Simulation summary

1. epsilon-InSe in P-6m2, Ir substituting for In (site 2 of 2), 1 in 16: r²SCAN+D3(BJ) (remark: doubtful) substitution energy E_sub 3.00 eV
2. CeNiAs in P-6m2, Sb substituting for As, 1 in 8: GGA-PBEsol substitution energy E_sub 0.98 eV
3. FeIr4ZnGa2 in P4/mmm, germanium atom occupying a gallium lattice site (GeGa) (site 1 of 2), 1 out of 8: r²SCAN substitution energy E_sub 0.74 eV
4. WMn2Si in P4/mmm, germanium atom occupying a silicon lattice site (GeSi), 1 out of 8: MS-B86bl substitution energy E_sub 0.79 eV
5. PdAl2 in Fm-3m, indium atom occupying an aluminum lattice site (InAl), 1 out of 32: GGA-PBEsol substitution energy E_sub 0.55 eV
6. ordered Cd0.5Zn0.5S0.875Te0.125 in Pm, lithium atom occupying a zinc lattice site (LiZn) (site 1 of 4), 1 out of 8: r²SCAN+D3(BJ)+SOC (remark: doubtful: it includes the strain energy of another functional's geometry) substitution energy E_sub -0.22 eV
7. WC-type tantalum nitride, sodium atom occupying a tantalum lattice site (NaTa), 1 out of 18: r²SCAN substitution energy E_sub 3.91 eV
8. CaPd2Zn2 in P4/mbm, Pt substituting for Pd, 1 in 12: PET-OMat-S (machine-learned potential) substitution energy E_sub -0.34 eV
9. Ca2Au3InGa4 in P-4m2, aluminum atom occupying an indium lattice site (AlIn), 1 out of 4: r²SCAN substitution energy E_sub -0.20 eV
10. Al6P3AsSb2 in P3m1, silicon atom occupying an aluminum lattice site (SiAl) (site 4 of 6), 1 out of 18: r²SCAN (remark: doubtful) substitution energy E_sub 1.60 eV
11. cubic double perovskite strontium aluminum niobate, rhodium atom occupying an aluminum lattice site (RhAl), 1 out of 4: r²SCAN substitution energy E_sub 6.23 eV
12. Sr2CaPt4Ga3 in C222, Ni substituting for Pt (site 3 of 3), 1 in 12: PET-OMat-S (machine-learned potential) substitution energy E_sub 1.62 eV
13. ordered Cd0.5Zn0.5Te in C2, aluminum atom occupying a cadmium lattice site (AlCd) (site 2 of 3), 1 out of 9: GGA-PBEsol (remark: doubtful) substitution energy E_sub 0.86 eV
14. Ca5Ir3O12 in P-62m, gallium atom occupying a calcium lattice site (GaCa) (6-fold site), 1 out of 10: HSE substitution energy E_sub 3.57 eV
15. CuAsO4 in I-4, zinc atom occupying a copper lattice site (ZnCu), 1 out of 4: GGA-PBEsol substitution energy E_sub -1.00 eV
16. TaMn2Ga in Fm-3m, niobium atom occupying a tantalum lattice site (NbTa), 1 out of 8: LDA (remark: doubtful: it includes the strain energy of another functional's geometry) substitution energy E_sub 0.36 eV
17. Nb3Te4 in P63/m, calcium atom occupying a niobium lattice site (CaNb), 1 out of 12: r²SCAN substitution energy E_sub -1.03 eV
18. TiMo4 in R-3m, silver atom occupying a titanium lattice site (AgTi), 1 out of 7: r²SCAN+SOC (remark: doubtful: it includes the strain energy of another functional's geometry) substitution energy E_sub 2.75 eV
19. L21 NbRu2Al, silver atom occupying an aluminum lattice site (AgAl), 1 out of 8: LDA substitution energy E_sub 3.12 eV
20. NbRh in P4/mmm, Pb substituting for Nb, 1 in 16: PET-OMat-S (machine-learned potential) substitution energy E_sub 1.00 eV
21. ScHfRuCo in F-43m, iridium atom occupying a cobalt lattice site (IrCo), 1 out of 8: SevenNet-l3i5 (machine-learned potential) substitution energy E_sub -1.29 eV
22. perovskite strontium hafnium sulfide in Pnma, potassium atom occupying a strontium lattice site (KSr), 1 out of 8: LDA (remark: doubtful: it includes the strain energy of another functional's geometry) substitution energy E_sub 3.33 eV
23. Y4CuZn2Ga in R-3m, Hg substituting for Zn, 1 in 8: optPBE-vdW (remark: doubtful: it includes the strain energy of another functional's geometry) substitution energy E_sub -0.12 eV
24. ZrSnS4 in Pmn21, bismuth atom occupying a tin lattice site (BiSn), 1 out of 4: SCAN+rVV10 substitution energy E_sub 1.29 eV